{"formula": "C18H12AgS12", "sg": "P-1", "xc": "HSE06+D3(BJ)", "bulk modulus [GPa]": 16}
{"formula": "ordered LaAs0.8Sb0.2", "sg": "I4/mmm", "xc": "PET-OMat-S (machine-learned potential)", "bulk modulus [GPa]": 61}
{"formula": "Fe4CoPt3 intermetallic", "sg": "P4/mmm", "xc": "PET-OMat-S (machine-learned potential)", "bulk modulus [GPa]": 197}
{"formula": "ordered MoReS3.5Te0.5", "sg": "Pm", "xc": "rVV10", "bulk modulus [GPa]": 49}
{"formula": "W2SnS5Te", "sg": "Cm", "xc": "PET-MAD-S 1.6+D3(BJ) (machine-learned potential)", "remark": "doubtful: it relaxed to a cell whose proportions differ from the given one's by over 8%", "bulk modulus [GPa]": 44}
{"formula": "ScHfNi4Si2", "sg": "Amm2", "xc": "PBEsol", "bulk modulus [GPa]": 175}
{"formula": "ordered Ba0.5Sr0.5InAlTe4", "sg": "P422", "xc": "PBEsol", "bulk modulus [GPa]": 24}
{"formula": "CaMg5AlGa", "sg": "C2/c", "xc": "PBEsol", "bulk modulus [GPa]": 40}
{"formula": "RhCu3Ag2 intermetallic", "sg": "Amm2", "xc": "PET-OMat-S (machine-learned potential)", "bulk modulus [GPa]": 134}
{"formula": "Sc5Co4Pb intermetallic", "sg": "P4/mmm", "xc": "r2SCAN", "remark": "doubtful", "bulk modulus [GPa]": 82}
{"formula": "ScSiGe", "sg": "Cmcm", "xc": "PET-OMat-S (machine-learned potential)", "bulk modulus [GPa]": 79}
{"formula": "Mo3Pd5 intermetallic", "sg": "Pmm2", "xc": "EAM (force field)", "bulk modulus [GPa]": 136}
{"formula": "CrFe2Ni5 intermetallic", "sg": "I4/mmm", "xc": "SevenNet-0 (machine-learned potential)", "bulk modulus [GPa]": 157}
{"formula": "FeB2", "sg": "P6/mmm", "case": "on the lattice of TaB2", "xc": "PET-OMat-S (machine-learned potential)", "bulk modulus [GPa]": 106}
{"formula": "Fe4Pt3Pd intermetallic", "sg": "Pmmm", "xc": "r2SCAN", "bulk modulus [GPa]": 207}
{"formula": "Al2Ba3GeSi", "sg": "C2/m", "xc": "PET-OMat-S (machine-learned potential)", "bulk modulus [GPa]": 33}